Computed values

formula; case; theory; remark; result
aminated m-HfO₂(001) with 3.8 bridging NH₂/nm² and 3.8 bridging OH/nm²; "surface Hf atom (bonded to 5 O and N, and to P of the adsorbate; 1.3 Å below the adsorbate-free surface's top heavy atom) beside intact adsorbed PH3, adsorbed at an areal density of 0.95/nm²"; r2SCAN+rVV10; the surface is metastable, as it has a lower form; "shortest bond length Hf-O 2.00 Å; longest bond length Hf-O 2.23 Å; bond length Hf-N 2.21 Å; bond length Hf-P (to the adsorbate) 2.98 Å"
bimolecular gas-phase exchange Ti(CH₃)₂Cl₂ + Al(CH₃)₃ → Ti(CH₃)₃Cl + Al(CH₃)₂Cl; -; ωB97X-D3(BJ); -; "transition-state entropy at 298 K and 1 bar (relative to the separated reactants, singlet path, step 1 of 2) -178.2 J/(mol K); zero-point contribution to the transition-state enthalpy (relative to the separated reactants, singlet path, step 1 of 2) 5.6 kJ/mol"
4H-SiC; carbon on the silicon site adjacent to a substitutional fluorine impurity at the carbon site (C_Si–F_C), 4H polytype, charge 0, spin 1/2, on the hexagonal site of Si and the quasi-cubic site of C, about Cs symmetry, nucleus: F with 1 Si at 1.62 Å, part of the defect, 2.4 Å from the atom with the most spin; PBEsol on HSE06 geometries; -; net spin on the atom (in its Voronoi cell) 0.014 electrons
O_i near the m-HfO₂(001)/a-SiO₂ interface; 0.3 Å into the monoclinic HfO2 from interface 2, bonded to 2 Si at charge +2, bonded to 2 Si at charge -2; HSE06; "one site in one model; the defect moves or rebonds away from this site"; "net spin moment (charge state +2) 0.00 μB; length of the O atom's shortest bond, to Si (charge state +2) 1.593 Å; intrinsic atomic orbital (IAO) charge of the O atom (charge state +2) -0.93 e"
clean Ge(001)-2×1; band of the Ge-Si stretch of SiH bonded to two Cl and Ge (one mode per cell) at the reacting site after the step SiH2Cl2(g) → SiHCl2* + H* (at the two atoms of one dimer (bare Ge and bare Ge)), 2.6 nm² cell; PBEsol; the product may have lower forms; mean length of the stretching bonds 2.367 Å
pristine Rh(111); "surface Rh atom (bonded to 9 Rh, and to C of the adsorbate; level with the adsorbate-free surface's top heavy atom; one of 3 alike) beside intact adsorbed CH3, adsorbed at an areal density of 1.01/nm²"; PBEsol ΔSCF on r2SCAN+rVV10 geometries; -; "core-level Rh 3d5/2 binding energy (from the Fermi level, calibrated to one measured line) 306.94 eV; core-level Rh 3d5/2 binding-energy shift (relative to the substrate's own line) -0.27 eV"
heavily doped CdTe (F-43m) with 3.12% substitution of Te by I ([I] = 4.5×10²⁰ cm⁻³); periodic doping, neutral charge state, lattice vectors held at pristine r2SCAN+rVV10 values, SOC off; r²SCAN; not checked against measurements; "shift of the valence band edge on doping (aligned at the host's cores) -0.055 eV; spectral weight kept by the valence band edge 98 %; share of the valence band edge on I 0.8 %; shift of the conduction band edge on doping (aligned at the host's cores) -0.051 eV; spectral weight kept by the conduction band edge 100 %; share of the conduction band edge on I 0.9 %"
bare TiN(100); ordered monolayer of the thiol C6HF5S (R-SH → RS* + ½ H2, R = pentafluorophenyl); BEEF-vdW on rev-vdW-DF2 geometries; this kind of calculation missed its lab check; packing density with the lowest energy per molecule (out of 2.8, 3.2 and 3.74) 2.80 molecules/nm²
amorphous In-Ga-Zn oxide (In:Ga:Zn = 2:1:3); "Zn atom (bonded to 4 O; 2.87 Å from the defect) at an O vacancy holding two H (charge +2; as one H on metal and a hydroxyl; the missing O was bonded to 4 In; nearest metals In at 2.2 Å, In at 2.2 Å, In at 2.5 Å, Zn at 3.0 Å and In at 3.1 Å)"; r²SCAN; "such values missed their lab check; a learned potential made the glass; includes a lasting rearrangement of the glass; the sign means little, as η is near 1"; "quadrupole coupling C_Q of ⁶⁷Zn -22.3 MHz; field-gradient asymmetry η 0.99"
the reaction HI* → H* + I* on Si-terminated tetragonal WSi2(112) precovered with 14.5 O per nm²; 1.24 nm² cell; harmonic transition-state theory on RPBE//rev-vdW-DF2; "the surface itself rearranges; the layer rearranges into a lower form than its reference; the layer has a lower arrangement that the search missed; the barrier may be too high, as the path starts above the reactants' lowest state; the layer rearranges into a higher form than its reference, and a lower one may exist; may include a further rebuilding of the surface"; log10 of the backward rate constant in s⁻¹ (300 °C, per site at unit coverages) -11.3
Si vacancy with added 4 H near the interface of pseudomorphic Si0.75Ge0.25 on Si(001); 3.4 Å deep in Si, measured from interface 1; HSE06; "one site in one model; a nearby site is lower; a lower state of another sort isn't counted; not checked against measurements"; "binding energy (positive if bound) relative to 4 free H atoms (charge 0 before and after) 12.19 eV; binding energy (positive if bound) relative to 4 free H atoms (Fermi level at the VBM of Si0.75Ge0.25) 12.19 eV; binding energy (positive if bound) relative to 4 free H atoms (Fermi level at mid-gap of Si0.75Ge0.25) 12.19 eV"
the gas-phase silylation MoOF4 + SiHCl3 → MoO(SiCl3)F3 + HF; -; transition-state theory with Eckart tunneling on CCSD(T)//ωB97X-D3(BJ) (ωB97X-V for some structures); "not checked against measurements; its basis overbinds saddles with such heavy atoms, so the barrier is probably too low"; "log10 of the rate constant in cm³ molecule⁻¹ s⁻¹ (100 °C, high-pressure limit) -41.9; log10 of the rate constant in cm³ molecule⁻¹ s⁻¹ (200 °C, high-pressure limit) -36.2; log10 of the rate constant in cm³ molecule⁻¹ s⁻¹ (300 °C, high-pressure limit) -32.4; log10 of the rate constant in cm³ molecule⁻¹ s⁻¹ (400 °C, high-pressure limit) -29.7"